Simulation summary

When the (1 1 1) surface of cubic indium phosphide (F-43m) (one face of a slab cut with steps, 20.5 Å thick, lateral cell 8.35 by 8.35 Å, included angle 60°, P lying 0.13 Å under that face's outermost atom) is calculated with r²SCAN (remark: may depend on the slab's thickness), the Bader effective charge Q is -1.00 e and the nearest P–In separation is 2.593 angstrom. We ran r²SCAN on the (0001) surface of IrAl3 (P63/mmc) (Na3As-type structure, 15.5 Å slab, with a stepped cut in a cell of 8.53 × 8.53 Å at 60°, on one of the slab's two faces, for the Al atom 0.98 Å below the outermost atom) (remark: r2SCAN probably overstates the clean faces' magnetism; may depend on the slab's thickness) and found that its Bader effective charge Q is 2.00 e and its nearest Al–Ir separation is 2.402 angstrom.